r²SCAN+rVV10 run on Ru(0001) (clean surface), C atom (in CO; bonded to O, and to Ru of the surface) of reacted CoCp(CO)2 (split into C6H5CoO (on Ru) and CO (on Ru)), at a coverage of 0.99/nm² (remark: other products may be lower) finished: C-O bond distance = 1.16 angstrom, length of the C-Ru bond to the substrate = 1.86 angstrom, vertical position with respect to the top non-H surface atom prior to adsorption = 2.0 angstrom